Computed values

LaAg5In2 [P21/m] / r2SCAN meta-GGA / mass density: 8.99 g cm⁻³ / energy relative to the most stable decomposition products: 35 meV/atom / crystal binding energy relative to isolated atoms: 3.11 eV/atom / DOS at the Fermi level: 0.31 per eV per atom
LaTiSbS6 [P-1] / r2SCAN+rVV10 / mass density: 3.90 g cm⁻³ / energy relative to the most stable decomposition products: 35 meV/atom / crystal binding energy relative to isolated atoms: 4.67 eV/atom
Sr4CoN3 [P2/m] / r2SCAN meta-GGA / mass density: 4.02 g cm⁻³ / energy relative to the most stable decomposition products: 41 meV/atom / crystal binding energy relative to isolated atoms: 3.93 eV/atom / DOS at the Fermi level: 0.25 per eV per atom
monoclinic O6TiV2 [C2/m] / r2SCAN+U / mass density: 4.27 g cm⁻³ / energy relative to the most stable decomposition products: 44 meV/atom
tetragonal Bi2O3 [P-421c] / r2SCAN meta-GGA / mass density: 8.89 g cm⁻³ / energy relative to the most stable decomposition products: 10 meV/atom / crystal binding energy relative to isolated atoms: 3.86 eV/atom; vs lab value: density 9.14 g/cm³ (β, tetragonal); Bi2O3 (P21/c): cohesive energy 1735.6 kJ/mol (298.15 K, enthalpy of atomisation at 298 K)
monoclinic CdLi4Mg2Nb2S9 [C2/m] / r2SCAN meta-GGA / mass density: 3.46 g cm⁻³ / crystal binding energy relative to isolated atoms: 4.06 eV/atom
tetragonal Ni2Te2V [P4mm] / r2SCAN meta-GGA / mass density: 7.46 g cm⁻³ / energy relative to the most stable decomposition products: 147 meV/atom / crystal binding energy relative to isolated atoms: 3.90 eV/atom / DOS at the Fermi level: 0.45 per eV per atom
monoclinic BiFeMoO7Y [Cc] / r2SCAN+rVV10 / mass density: 6.79 g cm⁻³ / energy relative to the most stable decomposition products: 83 meV/atom / crystal binding energy relative to isolated atoms: 5.68 eV/atom
orthorhombic BeCd4O5 [Cmc21] / r2SCAN meta-GGA / mass density: 6.79 g cm⁻³ / energy relative to the most stable decomposition products: 84 meV/atom / crystal binding energy relative to isolated atoms: 3.75 eV/atom
rhombohedral Mo6S8Tb [R-3] / r2SCAN meta-GGA / mass density: 6.03 g cm⁻³ / energy relative to the most stable decomposition products: -32 meV/atom / DOS at the Fermi level: 0.37 per eV per atom
orthorhombic NiPtTaTe2 [Pnma] / r2SCAN+rVV10 / mass density: 10.92 g cm⁻³ / energy relative to the most stable decomposition products: 75 meV/atom / crystal binding energy relative to isolated atoms: 5.31 eV/atom / DOS at the Fermi level: 0.55 per eV per atom
tetragonal Fe7Mo3O18 [P42/mcm] / r2SCAN+U / mass density: 4.84 g cm⁻³ / energy relative to the most stable decomposition products: 92 meV/atom
tetragonal BeO4W [I41/amd] / r2SCAN meta-GGA / mass density: 7.91 g cm⁻³ / energy relative to the most stable decomposition products: 97 meV/atom / crystal binding energy relative to isolated atoms: 6.29 eV/atom
orthorhombic CdIrTh2 [Cmcm] / r2SCAN meta-GGA / mass density: 11.91 g cm⁻³ / crystal binding energy relative to isolated atoms: 5.49 eV/atom / DOS at the Fermi level: 0.844 per eV per atom
BiNi2TiO6 [P21] / r2SCAN+U+rVV10 / mass density: 6.63 g cm⁻³ / energy relative to the most stable decomposition products: 91 meV/atom
CuBS2 [P-42m] / r2SCAN meta-GGA / mass density: 3.14 g cm⁻³ / energy relative to the most stable decomposition products: 192 meV/atom / crystal binding energy relative to isolated atoms: 4.25 eV/atom
rhombohedral FeIr [R-3m] / r2SCAN meta-GGA / mass density: 15.48 g cm⁻³ / energy relative to the most stable decomposition products: 80 meV/atom / crystal binding energy relative to isolated atoms: 6.02 eV/atom / DOS at the Fermi level: 0.72 per eV per atom
tetragonal Al4Mn4Si6Ta [I4/mmm] / r2SCAN meta-GGA / mass density: 6.01 g cm⁻³ / energy relative to the most stable decomposition products: 65 meV/atom / crystal binding energy relative to isolated atoms: 4.50 eV/atom / DOS at the Fermi level: 0.08 per eV per atom
tetragonal CuMo2Pd [P4mm] / r2SCAN meta-GGA / mass density: 10.35 g cm⁻³ / energy relative to the most stable decomposition products: 22 meV/atom / crystal binding energy relative to isolated atoms: 4.85 eV/atom / DOS at the Fermi level: 0.58 per eV per atom
orthorhombic O4PbTi [Cmmm] / r2SCAN+rVV10 / mass density: 7.32 g cm⁻³ / energy relative to the most stable decomposition products: 52 meV/atom / crystal binding energy relative to isolated atoms: 5.39 eV/atom
monoclinic Cu2Ni2O5 [C2/m] / r2SCAN+U / mass density: 6.12 g cm⁻³ / energy relative to the most stable decomposition products: 61 meV/atom / DOS at the Fermi level: 0.28 per eV per atom
rhombohedral CaCuMnSe4Zn [R3m] / r2SCAN meta-GGA / mass density: 4.77 g cm⁻³ / energy relative to the most stable decomposition products: 99 meV/atom / crystal binding energy relative to isolated atoms: 3.58 eV/atom / DOS at the Fermi level: 0.40 per eV per atom
Bi2Cu2O5 [C2/c] / r2SCAN+rVV10 / mass density: 8.63 g cm⁻³ / energy relative to the most stable decomposition products: 41 meV/atom / crystal binding energy relative to isolated atoms: 4.15 eV/atom
monoclinic Ba4CuN3 [C2/m] / r2SCAN meta-GGA / mass density: 5.30 g cm⁻³ / energy relative to the most stable decomposition products: 76 meV/atom / crystal binding energy relative to isolated atoms: 3.80 eV/atom / DOS at the Fermi level: 0.33 per eV per atom
TiNb2O4 [P-1] / r2SCAN+U / mass density: 5.89 g cm⁻³ / energy relative to the most stable decomposition products: 51 meV/atom / DOS at the Fermi level: 0.12 per eV per atom
rhombohedral CaFeTe2 [R-3m] / r2SCAN meta-GGA / mass density: 5.32 g cm⁻³ / crystal binding energy relative to isolated atoms: 3.63 eV/atom
BaMgZrTe4 [I-4] / r2SCAN+rVV10 / mass density: 4.75 g cm⁻³ / energy relative to the most stable decomposition products: 175 meV/atom / crystal binding energy relative to isolated atoms: 4.04 eV/atom
CsCl-type AuMg / r2SCAN meta-GGA / mass density: 10.50 g cm⁻³ / energy relative to the most stable decomposition products: -52 meV/atom / crystal binding energy relative to isolated atoms: 3.18 eV/atom / DOS at the Fermi level: 0.27 per eV per atom
tetragonal Fe8TbV4 [I4/mmm] / r2SCAN meta-GGA / mass density: 7.63 g cm⁻³ / energy relative to the most stable decomposition products: 76 meV/atom / DOS at the Fermi level: 0.54 per eV per atom
tetragonal AgCu2Mg [P4mm] / r2SCAN meta-GGA / mass density: 7.14 g cm⁻³ / energy relative to the most stable decomposition products: 29 meV/atom / crystal binding energy relative to isolated atoms: 3.17 eV/atom / DOS at the Fermi level: 0.29 per eV per atom
rhombohedral Ni10O16Si3 [R-3m] / r2SCAN+U / mass density: 5.65 g cm⁻³
Ag2Bi2O3 [I4/mmm] / r2SCAN+rVV10 / mass density: 8.94 g cm⁻³ / energy relative to the most stable decomposition products: 558 meV/atom / crystal binding energy relative to isolated atoms: 3.26 eV/atom / DOS at the Fermi level: 0.38 per eV per atom